Simulation summary

| Compound | Symmetry | Case | Method | Remark | Result |
|---|---|---|---|---|---|
| PbTiO3/NaTa0.5Sb0.5O3 on NaSbO3(001) | - | - | a dielectric-dependent hybrid + spin-orbit coupling | this method failed a lab check: barrier for electrons | conduction band offset Ec(NaTa₀.₅Sb₀.₅O₃) − Ec(PbTiO₃) 1.23 eV |
| TiN(001) on CaWO4(112) (scheelite structure) | - | - | r2SCAN+rVV10 with HSE06 band edges | - | n-SBH 0.570 eV |
| NaInSe₂(10-14) deposited on NaInS₂(10-14) | - | - | r2SCAN+rVV10 | - | work of separation 0.805 J m⁻²; closest atomic contact across the interface 2.69 Å; interfacial dipole shift 0.0565 eV |
| Nb2CP | P63/mmc | partner: Cu(111), face: (0 0 1) | r²SCAN | - | work of adhesion at the interface with Cu(111) calculated with the r2SCAN functional 2.08 J m⁻²; r2SCAN wetting ratio with Cu(111) 0.66; r2SCAN interface energy with Cu(111) 1.67 J m⁻² |
| AlSb(110) deposited on MgO(100) | - | - | r2SCAN+rVV10 | - | work of separation 0.400 J m⁻²; closest atomic contact across the interface 1.84 Å; interfacial dipole shift 2.20 eV |
| V-terminated V₂AlC(0001) (211 MAX structure) covered by Li(110) | - | - | r2SCAN+rVV10 | - | work of separation 2.23 J m⁻²; adhesion work (no more than twice the surface energy of the metal) 1.10 J m⁻²; contact angle θ 0 °; interfacial separation 2.43 Å |
| GaP0.1875Sb0.8125/In0.25Al0.75P on In0.269Ga0.731As(110) | - | - | HSE06 + spin-orbit coupling | - | conduction band offset Ec(In₀.₂₅Al₀.₇₅P) − Ec(GaP₀.₁₈₇₅Sb₀.₈₁₂₅) -0.0580 eV; valence band offset Ev(GaP₀.₁₈₇₅Sb₀.₈₁₂₅) − Ev(In₀.₂₅Al₀.₇₅P) 1.50 eV; calculated band gap Eg of GaP₀.₁₈₇₅Sb₀.₈₁₂₅ 0.529 eV; calculated band gap Eg of In₀.₂₅Al₀.₇₅P 1.98 eV |
| RhSi on BeTe(110) | - | - | r²SCAN | - | interfacial energy 1.51 J m⁻² |
| Fm-3m CaO(100) on Fddd RuAl2(001) | - | - | r2SCAN+rVV10 | - | work of separation 0.931 J m⁻²; closest atomic contact across the interface 1.93 Å; interfacial dipole shift -2.61 eV |
| monoclinic MoO₂(10-1) on a ZnTe(110) substrate | - | - | r2SCAN+rVV10 with HSE06 band edges | this method failed a lab check: a barrier's change between two metals on one substrate | n-SBH 1.63 eV; p-SBH 0.401 eV |
| LuYO3 | P63/mmc | - | an optimally tuned hybrid (PBE-based) | - | tuned short-range Fock exchange fraction α 28.0 %; Wannier spread Ω of the orbital used for tuning 1.21 Å² |
| In0.125Al0.4375Ga0.4375As/In0.5625Al0.4375P on In0.5625Al0.4375P(001) | - | - | HSE06 + spin-orbit coupling | - | valence band offset Ev(In₀.₁₂₅Al₀.₄₃₇₅Ga₀.₄₃₇₅As) − Ev(In₀.₅₆₂₅Al₀.₄₃₇₅P) 0.506 eV; calculated band gap Eg of In₀.₁₂₅Al₀.₄₃₇₅Ga₀.₄₃₇₅As 1.71 eV |